DFT results

[HSE06] Si substituting for Ti in an orthorhombic Hf0.5Zr0.5O2 capacitor with TiN(111) electrodes and 5.6 additional O atoms per nm², electrode termination layer at interface 1, bonded to 3 N and 3 O atoms, sheet density 6.3×10¹³/cm² (remark: one site in one model; run without spin; a hybrid's energy for a metal is a doubtful reference; not checked against measurements): formation energy with electrons exchanged at the electrode Fermi level and atoms exchanged with silicon and hcp titanium = 3.99 eV
[r2SCAN] Nb on Hf's site in a stack of monoclinic HfO2(010) between Mo(110) electrodes with 5.6 more O per nm², 3.2 Å from the electrode's outer plane at interface 1, in the monoclinic HfO2, at a site bonded to 7 O, 9.4×10¹³ per cm² (remark: one site in one model; not checked against measurements): formation energy at the electrode's Fermi level (against bcc Nb and hcp Hf) = 2.88 eV